We ran PBEsol on r²SCAN geometries on an added Ru atom in a-TiO₂ (q = 0, ensemble mean over amorphous models, lowest-energy site in each) (remark: not checked against measurements; a learned potential made the glass) and found that its solution energy (against bulk Ru) is 2.06 eV and its solution energy (against a free Ru atom) is -5.71 eV.

We ran DD-r²SCAN on a C interstitial (Cᵢ) in baddeleyite-type hafnium oxide (N↑ − N↓ equivalent to 0 μB at q = +4 and 1 μB at q = +3, higher-lying local minimum at q = +3) (remark: one charge is never the lowest (negative U); such values missed their lab check) and found that its relaxation energy (charge +4, from the geometry of charge +3) is 1.32 eV, its Huang Rhys factor (charge +4, from the geometry of charge +3) is 40, its effective phonon energy (charge +4, along the +4/+3 configuration coordinate) is 28 meV and its effective phonon energy (charge +3, along the +4/+3 configuration coordinate) is 28 meV.

We ran transition-state theory on HSE06-D3(BJ)//r²SCAN+rVV10 on Mo(CO)6 adsorbed on a full inhibitor layer of benzotriazole (bound by benzotriazole + OH* → C6H4N3* + H2O; 3.6 per nm²), less one molecule per cell, on amorphous Al2O3 with 7.2 OH per nm² (1.11 nm² cell) (remark: not checked against measurements; one patch of a glass that a learned potential made; the slab has a lower form; with estimated vibrations) and found that its Arrhenius activation energy of molecular desorption (250 °C) is 0.61 eV, its log10 of the rate constant of molecular desorption in s⁻¹ (150 °C) is 9.1, its log10 of the rate constant of molecular desorption in s⁻¹ (250 °C) is 10.5 and its log10 of the rate constant of molecular desorption in s⁻¹ (350 °C) is 11.5.

When the CF₃ + CH₂OH dissociation channel of the isolated CF₃CH₂OH molecule (parent molecule: 2,2,2-trifluoroethanol) is calculated with B2GP-PLYP-D3(BJ)//ωB97X-D3(BJ) (remark: not checked against measurements), the bond dissociation energy at 0 K is 3.96 eV.

When the capture of a free electron by vapor-phase GeH₂(PH₃) with dissociation to GeH₂⁻ + PH₃ is calculated with ωB97M-V//ωB97X-D3(BJ) (remark: not checked against measurements), the thermochemical threshold energy at 0 K is -0.26 eV.

When C₂H₄/Ta(110), clean surface (molecular adsorbate, areal density 0.81 nm⁻²) is calculated with vdW-DF2 (remark: the same calculation in r2SCAN+rVV10 missed its lab check; at best metastable, as a reacted form is lower in r2SCAN+rVV10), the adsorption energy (negative if bound) is -1.00 eV.

We ran r²SCAN+rVV10 on the reaction O-H* + MoCl5 → O-MoCl4* + HCl at a full inhibitor layer of butyl(dimethylamino)dimethylsilane (bound by SiMe2(nBu)(NMe2) + H* → SiC6H15* + C2H7N; 2.1 per nm²) on amorphous SiO₂ with 4.1×10¹⁴ OH/cm² (in-plane cell area 1.45 nm²) (remark: not checked against measurements; one patch of a glass that a learned potential made; the slab has a lower form) and found that its reaction energy (from the separated reactants to the adsorbed products) is 0.50 eV and its reaction energy (from the separated reactants to the separated products) is 0.33 eV.

When the recoil ejection of SiF from the surface of H-capped Si(111) (one H per first-layer Si) functionalized with 0.9 F per nm² by displacement of H (center-of-mass impulse on SiF along the outward normal, with its Si atom 1.63 Å below the highest atom and 3 Si-Si bonds to the substrate, cell area 1.15 nm², T = 0 K) is calculated with HSE06 on r²SCAN geometries (remark: the same calculation in r2SCAN missed its lab check on differences between elements' cohesive energies), the frozen-atom removal energy (to take neutral SiF far away with every atom frozen) is 6.41 eV.

We ran rev-vdW-DF2 on CH₂CN on the (111) surface of nickel (remark: this method missed its lab check) and found that its formation energy (against CH4(g), NH3(g) and H2(g)) is 2.72 eV.

We ran harmonic transition-state theory on r²SCAN+rVV10//rev-vdW-DF2 on the reaction Ni(tmeda)Cl2* → Ni(CH3N(CH3)CH2CHN(CH3)CH3)Cl2* + H* on Al/Ni-terminated NiAl(110) (tmeda: tetramethylethylenediamine) (remark: the same calculation in rev-vdW-DF2 missed its lab check on barriers; may be bound too weakly, as this method favours another spin) and found that its log10 of the forward rate constant in s⁻¹ (200 °C) is -8.6, its log10 of the forward rate constant in s⁻¹ (300 °C) is -4.8, its log10 of the forward rate constant in s⁻¹ (400 °C) is -2.1, its log10 of the backward rate constant in s⁻¹ (300 °C, per site at unit coverages) is -7.1 and its log10 of the reaction probability per collision from the gas (300 °C) is -9.2.

When the gas-phase dissociative ionization e⁻ + BMe(NEtMe) → BMe + NEtMe⁺ (rearranged) + 2 e⁻ is calculated with CCSD(T)//ωB97X-D3(BJ) (remark: not checked against measurements), the thermochemical threshold energy at 0 K is 9.25 eV.

When Sb-doped polar orthorhombic ZrO₂ (Pca2₁) with Sb on 18.8% of cation sites and charge-compensating vacancies on 4.69% of O sites (zero external stress, one Zr₂₆Sb₆O₆₁ SQS supercell, one domain, index 1 for the long axis and 3 for the polar axis, pointing along P relative to fluorite) is calculated with LDA (remark: not checked against measurements), the piezoelectric constant e33 is -1.05 C/m², the piezoelectric constant e31 is -1.11 C/m², the piezoelectric constant e32 is -1.27 C/m², the piezoelectric constant e15 is -0.26 C/m² and the piezoelectric constant e24 is 0.53 C/m².